{"formula": "amorphous InGaZnO4 generated with a cooling rate of 270 K/ps", "case": "In atom (neighbours O at 2.04, 2.09, 2.10, 2.18 and 2.26 Å; nearest metal In at 3.13 Å; 4.93 Å from the defect) at an O vacancy (charge +1; the missing O was bonded to 2 Ga and 1 Zn; nearest metals Ga at 1.8 Å, Ga at 2.0 Å, Zn at 2.5 Å, Zn at 3.1 Å and In at 3.3 Å)", "xc": "DFT-r2SCAN", "remark": "not checked against measurements; a learned potential made the glass; this method's Ga and In couplings were 30 to 70% too small in two measured radicals; the isotropic part lacks core polarization; this form is never the stable one in HSE06", "isotropic ¹¹⁵In HFCC [MHz]": 75.3, "principal ¹¹⁵In hyperfine coupling constant of least magnitude [MHz]": 72.7, "intermediate-magnitude principal value of the ¹¹⁵In hyperfine tensor [MHz]": 73.1, "principal value of A(¹¹⁵In) with the largest magnitude [MHz]": 80.2}
{"formula": "amorphous In-Ga-Zn oxide (In:Ga:Zn = 1:2:1)", "case": "In atom (neighbours O at 2.09, 2.09, 2.15, 2.18, 2.24 and 2.34 Å; nearest metal Ga at 2.96 Å; 5.2 Å from the defect) at an O vacancy (charge +1; the missing O was bonded to 1 In and 2 Ga; nearest metals Ga at 1.7 Å, In at 2.7 Å, Ga at 2.9 Å, Ga at 3.0 Å and Zn at 3.1 Å)", "xc": "DFT-r2SCAN", "remark": "not checked against measurements; a learned potential made the glass; this method's Ga and In couplings were 30 to 70% too small in two measured radicals; the isotropic part lacks core polarization; this form is never the stable one in HSE06", "isotropic ¹¹⁵In HFCC [MHz]": 39.1, "principal ¹¹⁵In hyperfine coupling constant of least magnitude [MHz]": 37.8, "intermediate-magnitude principal value of the ¹¹⁵In hyperfine tensor [MHz]": 38.0, "principal value of A(¹¹⁵In) with the largest magnitude [MHz]": 41.3}
{"formula": "amorphous ternary oxide containing indium and gallium in a mole ratio of 2 to 1", "case": "In atom (neighbours O at 2.07, 2.11, 2.23, 2.26 and 2.30 Å; nearest metal Ga at 3.14 Å; 4.44 Å from the defect) at an O vacancy (charge +1; the missing O was bonded to 1 In and 2 Ga; nearest metals Ga at 2.0 Å, In at 2.1 Å, Ga at 2.6 Å, Ga at 2.9 Å and In at 3.6 Å)", "xc": "DFT-r2SCAN", "remark": "not checked against measurements; a learned potential made the glass; the structure isn't a minimum in HSE06; it may ionize in a larger cell; this method's Ga and In couplings were 30 to 70% too small in two measured radicals; the isotropic part lacks core polarization; this form is never the stable one in HSE06", "isotropic ¹¹⁵In HFCC [MHz]": 490, "principal ¹¹⁵In hyperfine coupling constant of least magnitude [MHz]": 485, "intermediate-magnitude principal value of the ¹¹⁵In hyperfine tensor [MHz]": 486, "principal value of A(¹¹⁵In) with the largest magnitude [MHz]": 499}
{"formula": "amorphous ternary oxide containing indium and zinc in a mole ratio of 2 to 1", "case": "In atom (neighbours O at 2.12, 2.14, 2.16 and 2.17 Å; nearest metal In at 3.04 Å; 4.9 Å from the defect) with the most spin in its sphere at an O vacancy holding one H (charge 0; as H on metal; the missing O was bonded to 4 In; nearest metals In at 2.0 Å, In at 2.2 Å, In at 2.2 Å, In at 2.7 Å and Zn at 3.6 Å)", "xc": "HSE06 on r2SCAN geometries", "remark": "not checked against measurements; a learned potential made the glass; it may ionize in a larger cell; this method's Ga and In couplings were 30 to 70% too small in two measured radicals; the isotropic part lacks core polarization; this form is never the stable one in HSE06", "isotropic ¹¹⁵In HFCC [MHz]": 2239, "principal ¹¹⁵In hyperfine coupling constant of least magnitude [MHz]": 2177, "intermediate-magnitude principal value of the ¹¹⁵In hyperfine tensor [MHz]": 2180, "principal value of A(¹¹⁵In) with the largest magnitude [MHz]": 2359}
{"formula": "amorphous In-Ga-Zn oxide (In:Ga:Zn = 1:1:2)", "case": "In atom (neighbours O at 2.05, 2.11, 2.15 and 2.17 Å; nearest metal Ga at 3.38 Å; 2.2 Å from the defect) at an O vacancy (charge +1; the missing O was bonded to 2 In and 1 Ga; nearest metals Ga at 1.8 Å, In at 2.2 Å, In at 2.2 Å, Ga at 3.3 Å and Ga at 3.5 Å)", "xc": "DFT-r2SCAN", "remark": "not checked against measurements; a learned potential made the glass; it may ionize in a larger cell; this method's Ga and In couplings were 30 to 70% too small in two measured radicals; the isotropic part lacks core polarization; this form is never the stable one in HSE06", "isotropic ¹¹⁵In HFCC [MHz]": 461, "principal ¹¹⁵In hyperfine coupling constant of least magnitude [MHz]": 455, "intermediate-magnitude principal value of the ¹¹⁵In hyperfine tensor [MHz]": 457, "principal value of A(¹¹⁵In) with the largest magnitude [MHz]": 472}
{"formula": "amorphous multicomponent oxide with In, Ga and Zn cations in a mole ratio of 5:1:3", "case": "In atom (neighbours O at 2.08, 2.12, 2.14, 2.16 and 2.20 Å; nearest metal Zn at 3.10 Å; 2.26 Å from the defect) at an O vacancy (charge +1; the missing O was bonded to 1 In, 1 Ga and 1 Zn; nearest metals Ga at 1.6 Å, Zn at 1.7 Å, In at 2.3 Å, Zn at 3.4 Å and In at 3.5 Å)", "xc": "DFT-r2SCAN", "remark": "not checked against measurements; a learned potential made the glass; it may ionize in a larger cell; this method's Ga and In couplings were 30 to 70% too small in two measured radicals; the isotropic part lacks core polarization; this form is never the stable one in HSE06", "isotropic ¹¹⁵In HFCC [MHz]": -36.2, "principal ¹¹⁵In hyperfine coupling constant of least magnitude [MHz]": -30.3, "intermediate-magnitude principal value of the ¹¹⁵In hyperfine tensor [MHz]": -38.4, "principal value of A(¹¹⁵In) with the largest magnitude [MHz]": -39.9}
{"formula": "amorphous multicomponent oxide with In, Ga and Zn cations in a mole ratio of 3:1:2", "case": "In atom (neighbours O at 2.13, 2.13, 2.20 and 2.33 Å; nearest metal Zn at 3.07 Å; 2.05 Å from the defect) with the most spin in its sphere at an O vacancy (charge +1; the missing O was bonded to 3 In; nearest metals In at 2.1 Å, In at 2.3 Å, In at 3.0 Å, Zn at 3.4 Å and Zn at 3.4 Å)", "xc": "HSE06 on r2SCAN geometries", "remark": "not checked against measurements; a learned potential made the glass; it may ionize in a larger cell; this method's Ga and In couplings were 30 to 70% too small in two measured radicals; the isotropic part lacks core polarization; this form is never the stable one in HSE06", "isotropic ¹¹⁵In HFCC [MHz]": 4644, "principal ¹¹⁵In hyperfine coupling constant of least magnitude [MHz]": 4558, "intermediate-magnitude principal value of the ¹¹⁵In hyperfine tensor [MHz]": 4562, "principal value of A(¹¹⁵In) with the largest magnitude [MHz]": 4810}
{"formula": "amorphous multicomponent oxide with In, Ga and Zn cations in a mole ratio of 3:2:1", "case": "In atom (neighbours O at 2.00, 2.12, 2.16 and 2.19 Å; nearest metal Ga at 2.83 Å; 1.94 Å from the defect) at an O vacancy (charge +1; the missing O was bonded to 3 In and 1 Ga; nearest metals Ga at 1.5 Å, In at 1.9 Å, In at 2.3 Å, In at 2.9 Å and Ga at 3.7 Å)", "xc": "LAK on r2SCAN geometries", "remark": "not checked against measurements; a learned potential made the glass; the isotropic part lacks core polarization; this form is never the stable one in HSE06", "isotropic ¹¹⁵In HFCC [MHz]": 753, "principal ¹¹⁵In hyperfine coupling constant of least magnitude [MHz]": 689, "intermediate-magnitude principal value of the ¹¹⁵In hyperfine tensor [MHz]": 694, "principal value of A(¹¹⁵In) with the largest magnitude [MHz]": 876}